A surface O atom (bonded to 2 Hf, and to Ti of the adsorbate; 0.2 Å below the adsorbate-free surface's top heavy atom) beside intact adsorbed TiCl4 on HfO₂(001) (monoclinic, fluorinated, bridging F: 7.6 nm⁻²) (θ = 0.95 nm⁻²) was studied in r²SCAN+rVV10 (remark: one of several forms of this termination; the surface is metastable, as it has a lower form), where its d_min(O–Hf) equals 2.07 Å, its O-Hf bond length (max) equals 2.08 Å and its interatomic distance of the O-Ti bond (substrate to adsorbate) equals 1.90 Å.